First-principles data

We ran DFT (r2SCAN) on Zn-site Ga (Ga_Zn) in zincblende zinc(II) selenide (defect charge of +1) and found that its direction-independent on-site spring constant k of gallium is 9.4 eV/Å².

When Rh on Ti's site in rhombohedral BaTiO3 (space group R3m) is calculated with DFT (r2SCAN) (remark: the spin is unsure), the on-site magnetic moment of Rh in the +1 charge state, integrated over the PAW sphere is 1.06 μB, the on-site magnetic moment of Rh in the 0 charge state, integrated over the PAW sphere is 0.60 μB and the on-site magnetic moment of Rh in the -2 charge state, integrated over the PAW sphere is 0.75 μB.